First-principles data

Crystal & Symmetry & Case & Functional & Median free path (heat carriers) [nm] & Median speed (heat carriers) [km/s] & Median lifetime (heat carriers) [ps] \\
\hline
Ga2VO4 & Imma & at 600 K & r2SCAN+U & 46 & 3.7 & 11 \\
Sr2ZnAsP & Cmc21 & at 300 K & r2SCAN+rVV10 & 5.3 & 1.8 & 3.0 \\
half-Heusler BiGdNi & - & calculated at 300 K & r²SCAN & 25 & 2.0 & 13 \\
alpha-O5SV & P4/n & calculated at 600 K & r2SCAN+U+rVV10 & 14 & 3.4 & 3.6 \\